{"formula": "(0001)-oriented wurtzite-phase ZnO, surface-hydroxylated to 5.6 bridging OH groups/nm²", "case": "surface Zn atom (bonded to H and 3 O; 1.4 Å below the adsorbate-free surface's top heavy atom) beside intact adsorbed trisilylamine, coverage 0.92 per nm²", "xc": "r2SCAN on r2SCAN+rVV10 geometries", "remark": "the slab has an unscreened polarization field; at best metastable, as a reacted form is lower; a bond of the surface opens", "ground-state q_Bader(Zn) [e]": 1.19, "Bader charge on Zn in the core-hole state, including the charge of the hole [e]": 1.75}